Computed values

InAl3GaSb5 (space group Cm) by HSE06 (remark: doubtful) -> extinction coefficient at 589 nm 0.308
Li₄Rh₂AlGa (space group P4̄m2) by r2SCAN (remark: doubtful) -> extinction coefficient at 589 nm 3.773
TaNb2Ge2 (space group P4/mbm) by PBEsol (remark: doubtful: two programs disagree under PBEsol) -> extinction coefficient at 589 nm 3.120
ullmannite-type IrSbSe by r2SCAN (remark: doubtful: two programs disagree under PBEsol) -> extinction coefficient at 589 nm 0.765
Pb₂HfZrO₆ (space group R3̄) by ωB97X -> extinction coefficient at 589 nm 0.000, extinction coefficient at 193 nm 0.000
RbCsAu₄AsP (space group F222) by HSE06 (remark: doubtful) -> extinction coefficient at 589 nm 1.304
TaNbVN₃ (space group P3m1) by r2SCAN (remark: doubtful: two programs disagree under PBEsol) -> extinction coefficient at 589 nm 1.829, extinction coefficient at 193 nm 2.334
ZrVB₄ (space group P6/mmm) by PBEsol (remark: doubtful: two programs disagree under PBEsol) -> extinction coefficient at 589 nm 2.665
Bi₄SeTe₅ (space group P2/m) by HSE06+D3 (remark: doubtful) -> extinction coefficient at 589 nm 2.442
Zn₆Cd₂SeTe₇ (space group Pmm2) by M08-SO (remark: doubtful) -> extinction coefficient at 589 nm 0.000, extinction coefficient at 193 nm 1.866
SnSO (space group P2₁3) by M05-2X (remark: doubtful) -> extinction coefficient at 589 nm 0.000
Nb3GaC (space group Cmcm) by r2SCAN (remark: doubtful: two programs disagree under PBEsol) -> extinction coefficient at 589 nm 3.123
HfAl2Ga (space group F222) by LAK (remark: doubtful) -> extinction coefficient at 589 nm 1.976
Li₈Rh₄Al₃Ga (space group P4̄3m) by PBEsol (remark: doubtful) -> extinction coefficient at 589 nm 3.735
Ag (space group Im3̄m) by LDA (remark: doubtful) -> extinction coefficient at 589 nm 2.874
MoSiGe (space group P3212) by r2SCAN (remark: doubtful) -> extinction coefficient at 589 nm 2.669
CsHg₂TlTe₄ (space group I222) by r2SCAN (remark: doubtful: two programs disagree under PBEsol) -> extinction coefficient at 589 nm 1.012
Na₅AgAs₂S₈ (space group Pm) by HSE06 (remark: doubtful) -> extinction coefficient at 589 nm 0.000
V₄GaPb (space group P4/mmm) by PBEsol (remark: doubtful: two programs disagree under PBEsol) -> extinction coefficient at 589 nm 3.012
Zn₈SeTe₇ (space group Pmm2) by TASK (remark: doubtful) -> extinction coefficient at 589 nm 0.000, extinction coefficient at 193 nm 2.398
RhPS (space group P2₁3) by r2SCAN (remark: doubtful: two programs disagree under PBEsol) -> extinction coefficient at 589 nm 0.688
Si₂Sb₂Te₃S₃ (space group P1) by r2SCAN+D3(BJ) (remark: doubtful) -> extinction coefficient at 589 nm 1.404
NaAg5As2S8 (space group Pm) by r2SCAN (remark: doubtful) -> extinction coefficient at 589 nm 0.434
Zn₃PbSe₄ (space group Pm3̄m) by r2SCAN (remark: doubtful: two programs disagree under PBEsol) -> extinction coefficient at 589 nm 2.112
CdHgZn₃Se₅ (space group Cm) by HSE06 (remark: doubtful) -> extinction coefficient at 589 nm 0.291
SrPd₃Ga (space group P4/nmm) by PBEsol (remark: doubtful) -> extinction coefficient at 589 nm 3.243
Bi2Sb2SeTe5 (space group P2/m) by HSE06+D3 (remark: doubtful) -> extinction coefficient at 589 nm 3.216
HgS (space group Pmn21) by r2SCAN (remark: doubtful: two programs disagree under PBEsol) -> extinction coefficient at 589 nm 0.587
SrTeV₂O₈ (space group C2/m) by r2SCAN (remark: doubtful: two programs disagree under PBEsol) -> extinction coefficient at 589 nm 0.153, extinction coefficient at 193 nm 1.240
cubic SnO₂ (space group Pa3̄) by r2SCAN (remark: doubtful) -> extinction coefficient at 589 nm 0.220
InAlGa3Sb5 (space group Cm) by evGW0@r2SCAN (remark: doubtful) -> extinction coefficient at 589 nm 0.438
InGaS₂ (space group I4/mcm) by PBEsol (remark: doubtful) -> extinction coefficient at 589 nm 0.345